hybrid DFT (HSE06) gives CdO5Zn4 (I-4m2, #119) a calculated E_g (direct) of 1.89 eV and a calculated band gap with SOC of 1.87 eV.

DFT (r2SCAN) gives PRuV (Pnma, #62) an orbital-resolved DOS at E_F for V 3d (eV⁻¹ per V atom) of 0.50, an orbital-resolved DOS at E_F for Ru 4d (eV⁻¹ per Ru atom) of 0.21 and an orbital-resolved DOS at E_F for P 3p (eV⁻¹ per P atom) of 0.049.

r2SCAN+U+rVV10 predicts that CoF12P2 (P-1, #2) has a shear modulus of 18.9 GPa, an E-modulus of 46.8 GPa, a Poisson's coefficient ν of 0.24, a density ρ of 3.53 g/cm3, a bulk modulus −V(∂P/∂V) of 28.1 GPa and a universal anisotropy index (5G_V/G_R + K_V/K_R − 6) of 0.83.

DFT (r2SCAN) gives Au2O16S4Sr (C2/m, #12) a shortest S–O bond length of 1.44 Å, a shortest Au–O bond length of 2.00 Å and a shortest Sr–O bond length of 2.57 Å.

DFT (r2SCAN) predicts that BLa2Pd6Sn (R-3m, #166) has a plasma frequency ω_p of 2.85 eV, a Fermi velocity v_F (rms) of 2.92 ×10⁵ m/s, a ρ·λ of 20.0 ×10⁻¹⁶ Ω m², an ω_p,min of 2.29 eV, a maximum plasma energy ħω_p of 3.73 eV and a ρλ product along the best axis of 11.8 ×10⁻¹⁶ Ω m².

DFT (r2SCAN) gives Ba6Pt3Sb (P21/m, #11) a plasma frequency ω_p of 1.38 eV, a Fermi velocity v_F (rms) of 2.40 ×10⁵ m/s, a ρ·λ of 66.6 ×10⁻¹⁶ Ω m², an ω_p,min of 1.06 eV, a maximum plasma energy ħω_p of 1.70 eV and a ρλ product along the best axis of 45.1 ×10⁻¹⁶ Ω m².

DFT (r2SCAN) gives Ag8In2Sn (C2/m, #12) a plasma frequency ω_p of 6.86 eV, a Fermi velocity v_F (rms) of 11.3 ×10⁵ m/s, a ρ·λ of 12.3 ×10⁻¹⁶ Ω m², an ω_p,min of 6.60 eV, a maximum plasma energy ħω_p of 7.16 eV and a ρλ product along the best axis of 11.4 ×10⁻¹⁶ Ω m².

r2SCAN+rVV10 gives In2S2Se (P-3m1, #164) an E(VB) − E(VB−1) of 0.07 eV.